LiC2HO2 (space group P-1), N substituting for C (next to 1 H), 1 in 12
functional: PBEsol
unit cell dimension a: 3.270 Å
length of lattice vector b: 4.944 Å
unit cell dimension c: 7.544 Å
average nearest-neighbor distance at the doped site: 1.026 Å
change in average atomic volume: 0.053 %

intermetallic Ti5WMn4 (space group #123)
functional: MACE-MPA-0 (machine-learned potential)
cell volume per atom: 14 Å3/atom

Cs5HF4 (space group #87)
functional: PBEsol
remark: without LO-TO splitting
maximum zone-center phonon frequency (no LO-TO splitting): 558 cm^-1

In2Ga5As5Sb2 (space group #8), neutral Ga_i, 42 atoms per supercell, pure elements as reference
functional: r2SCAN+rVV10
remark: doubtful: it includes the strain energy of another functional's geometry
formation energy E_f: 2.2 eV

intermetallic Fe3Al2 (space group #43), (100) surface, 8.6 Å slab
functional: HSE06
remark: doubtful
WF: 4.8 eV

cubic barium stannate, neutral Cu_i, 40 atoms per supercell, pure elements as reference
functional: AM05
remark: doubtful: it includes the strain energy of another functional's geometry
formation energy E_f: 4.2 eV

CeH2P2O6 (space group #164), nanosheet, number of layers: 3
functional: rVV10
computed Eg (direct): 1.312 eV

Rh2AgGa2 (space group P4/mbm)
functional: HSE06
DOS within ~0.4 eV of EF: 0.301 states/eV per atom

cadmium mercury zinc sulfide Cd3Hg2Zn2S7 (space group #160)
functional: LDA
computed energy gap between occupied and unoccupied states: 0.103 eV

intermetallic Ca3Ni2Ga3 (space group #2)
functional: HSE06
DOS within ~0.4 eV of EF: 0.391 states/eV per atom

calcium manganese aluminum oxide Ca2MnAlO5 (space group #8), Si_Al, site fraction 1/4
functional: r²SCAN
DOS within ~0.4 eV of EF: 0.035 states/eV per atom
DOS spin polarization near EF: 99.91 %
M_tot per cell: 17 Bohr magnetons
largest local spin magnetic moment μ_spin: 3.618 Bohr magnetons

Pd2SeS3 (space group #4), Te_Se, site fraction 1/4
functional: MS0
DOS within ~0.4 eV of EF: 0.095 states/eV per atom

Rb2MoCl4Br2 (space group #139)
functional: PBEsol
DOS within ~0.4 eV of EF: 0.410 states/eV per atom
DOS spin polarization near EF: 99.44 %
largest local spin magnetic moment μ_spin: 1.427 Bohr magnetons

InGaAs2 (space group I-42d)
functional: PBEsol
cell volume per atom: 25 Å3/atom

InAl3As3Sb (space group #156), neutral Sb_As (next to 4 Al), 32 atoms/cell
functional: evGW0@PBEsol
computed largest spacing between adjacent energy levels near the Fermi level: 1.137 eV
computed energy gap between occupied and unoccupied states: 1.137 eV

Nb7Fe6 (space group R-3m), (10-11) surface, 4.2 Å film
functional: r²SCAN
DOS within ~0.2 eV of EF: 1.089 states/eV per atom
DOS spin polarization near EF: -12.76 %
largest local spin magnetic moment μ_spin: 2.962 Bohr magnetons